First-principles data

r²SCAN gives an O atom (bonded to 1 In and 2 Ga; 3.22 Å from the defect) at an O vacancy holding one H (charge +1; as H on metal; the missing O was bonded to 4 In; nearest metals In at 2.0 Å, In at 2.2 Å, In at 2.2 Å, In at 2.3 Å and Ga at 3.3 Å) in amorphous In-Ga-Zn oxide (In:Ga:Zn = 3:2:1) (remark: such values missed their lab check; a learned potential made the glass) a nuclear quadrupole coupling constant C_Q of ¹⁷O of 4.09 MHz and an electric-field-gradient (EFG) asymmetry η of 0.62. HSE06 on r2SCAN geometries gives an O atom (bonded to 2 In and 1 Zn at 1.99 to 2.09 Å) in a-InZnO (In:Zn = 2:1) (defect-free, quenched sample 7) (remark: such values missed their lab check; a learned potential made the glass) a nuclear quadrupole coupling constant C_Q of ¹⁷O of -3.10 MHz.